Simulation summary

Crystal	Symmetry	System	Functional	Remark	Result
monoclinic NaMg(SO₄)F	C2/c	(130) surface, outermost layer 2 O, subsurface OF	r2SCAN meta-GGA	-	energy of filled surface states above the top of the valence band 0.80 eV; depth of empty surface states below the conduction band minimum 0.48 eV; direction-averaged surface stress (tensile positive) 0.5 N/m
zinc oxide (ZnO)	-	Ag-vacancy pair (Ag_Zn–V_O)	PBE0	-	trap level E_t − E_v (2+/+) 0.60 eV; trap level E_t − E_v (+/-) 2.01 eV
low-barium disilicate	-	O vacancy, 8d site (0.09, 0.04, 0.76)	r2SCAN with HSE06 band edges	further charges may be stable	300 K emission peak width (FWHM) for capture of a CBM electron by the +1 charge state 0.85 eV
monoclinic MnCrF₄	P2₁/c	(100) surface, outermost layer F, subsurface Cr, from the bulk band edges	HSE06 hybrid DFT	-	ionization energy 5.13 eV
alpha-NaFeO2-type KBiSe₂	-	(0001) surface, outermost layer a half layer of K, subsurface Se	r2SCAN+rVV10	-	E_surf 0.58 J m⁻²
cubic In₃AlAs₄	P4̄3m	native As interstitial	r2SCAN+rVV10 with HSE06 band edges	further charges may be stable	trap level E_t − E_v (3+/+) 0.22 eV; trap depth E_c − E_t (3+/+) 0.81 eV
orthorhombic LaTmO₃	Pnma	Zr substitutional on Tm	r2SCAN with HSE06 band edges	-	emission FWHM at room temperature for hole capture in charge state 0 0.63 eV
trigonal Cs₂PtC₂	P3̄m1	P substitutional on C, optimal growth conditions for forming the defect	r2SCAN with HSE06 band edges	-	formation energy (E_F = E_g/2) 2.15 eV
La2MgVO6	R-3	(0001) surface, ending in Mg over LaO3, from the bulk band edges	r2SCAN+U	-	E_vac − E_CBM 1.18 eV
tetragonal Ba₂RhN₂	I4/mmm	(101) surface, outermost layer Ba, subsurface N	r2SCAN meta-GGA	-	sphere-integrated magnetic moment of the topmost rhodium atoms 0.33 μ_B
triclinic C₈H₁₁NO₇	P1̄	(011̄) surface, outermost layer H, subsurface O, a half layer of H, a half layer of H, H, NHO, H₂O and H₃O	r2SCAN+rVV10	-	E_surf 0.23 J m⁻²
Ba3Cu2Ag4	C2/m	(100) surface, ending in half a plane of Ba over Ag	r2SCAN meta-GGA	-	E_surf 0.65 J m⁻²
triclinic ZnGa₃ON₃	P1	O vacancy, at (0.48, 0.48, 0.7), Wyckoff 1a	DD-RSH-CAM	further charges may be stable	trap level E_t − E_v (2+/+) 1.43 eV; trap depth E_c − E_t (2+/+) 1.78 eV; trap level E_t − E_v (+/0) 1.44 eV; trap depth E_c − E_t (+/0) 1.76 eV
Li2HfF6	P-31m	Mg on Li's site, in the growth that favours it most	r2SCAN with HSE06 band edges	further charges may be stable	formation energy (E_F = E_g/2) -2.01 eV
Ba3Si6O9N4	P3	(10-10) surface, ending in Si over N, from the bulk band edges	HSE06 hybrid DFT	-	E_vac − E_CBM 0.54 eV
ferroelectric orthorhombic hafnium oxide	-	Mg-Ta pair (Mg_Hf–Ta_Hf)	r2SCAN meta-GGA	-	metastable trap level E_t − E_v (0/-) 0.28 eV; metastable trap level E_t − E_v (2-/3-) 4.74 eV; metastable trap level E_t − E_v (3-/4-) 4.72 eV